{"formula": "Y7Sc7Te2Se12", "sg": "P1", "case": "close dopant pair", "xc": "PBEsol", "remark": "doubtful: the cell, or its vacuum, may be too small for this result", "energy of the pair relative to the two isolated defects [eV]": -0.038}
{"formula": "Ba2PtAs2", "sg": "C2/m", "xc": "PBEsol", "electronic density of states near the Fermi level (within about 0.2 eV) [states/eV per atom]": 0.421, "G_Hill [GPa]": 25.67, "isotropic Young's modulus in the Voigt–Reuss–Hill (VRH) scheme [GPa]": 66.20, "Poisson's ratio (Voigt–Reuss–Hill average)": 0.289, "aggregate compressional wave velocity VP [km/s]": 3.428, "vt (polycrystal) [km/s]": 1.867}